Computed values

BaRbFe4As4 (space group Cmmm), spins ferromagnetic; DFT-PBE; net magnetic moment: 0.20 μB per atom
ordered Mn3Ge0.5Si0.5 (space group P4/mmm); RPBE (remark: not the ground state); net magnetic moment: 1.32 μB per atom
Sr2MnO4 (space group I4/mmm); HSEsol; net magnetic moment: 0.00 μB per atom
CrTiCN (space group R3m); DFT-PBE (remark: not the ground state); net magnetic moment: 0.43 μB per atom
Ru2EuGe (space group P6_3/mmc); PBE+U; net magnetic moment: 1.48 μB per atom
MnCuS2 (space group R-3m); DFT-PBEsol (remark: not the ground state); net magnetic moment: 1.00 μB per atom
MnCrSe2 (space group P4/mmm); WC; net magnetic moment: 2.14 μB per atom
Pd3Co2Fe5 (space group P4/mmm); DFT (LDA); net magnetic moment: 1.86 μB per atom
CdCr2B2O7 (space group Pmn21); PBE+U; net magnetic moment: 0.50 μB per atom
stannite Cu2MnSnSe4 (space group I-42m), +3.6% shear strain between [001] and [100]; DFT-PBEsol; net magnetic moment: 0.59 μB per atom
CaCoO2 (space group P4/mmm), +1.6% uniaxial strain along [100]; DFT-PBE; net magnetic moment: 0.51 μB per atom
Ba2EuCd3O6 (space group P6322); PBE+U; net magnetic moment: 0.58 μB per atom
CrCuTe2 (space group P-4m2), [100] axis strained by +2%, remaining dimensions unchanged; DFT-PBEsol; net magnetic moment: 0.75 μB per atom
SbVSe4 (space group P-6m2), +2% isotropic strain within the (0001) plane; rSCAN; net magnetic moment: 0.17 μB per atom
NiMnP (space group P-62m); DFT-PBE; net magnetic moment: 0.74 μB per atom
Cr2F3Cl3, freestanding sheet, +2.4% in-plane uniaxial strain perpendicular to the shortest lattice vector; DFT-PBEsol; net magnetic moment: 0.75 μB per atom
NbRuO4 (space group Cmmm); DFT (LDA); net magnetic moment: 0.00 μB per atom
Cu4Co4YLaAs4 (space group Pm); DFT-PBE; net magnetic moment: 0.19 μB per atom
Ni (space group Fm-3m), spins alternating (111) planes; optB88-vdW; net magnetic moment: 0.00 μB per atom [experiment: Ni (Fm-3m): saturation moment per atom = 0.606 μB (at absolute zero)]
Mn2SbBr (space group R3m); rev-vdW-DF2; net magnetic moment: 0.00 μB per atom
FeCrO4, sheet; DFT-PBE; net magnetic moment: 0.69 μB per atom
Ru2CaSrO6 (space group Imm2), +1.5% uniaxial deformation along [100]; DFT (r2SCAN); net magnetic moment: 0.40 μB per atom
HFeS2 (space group Cmcm); WC; net magnetic moment: 0.18 μB per atom
Fe2NaRb2F7 (space group I4/mmm); PBE+U; net magnetic moment: 0.00 μB per atom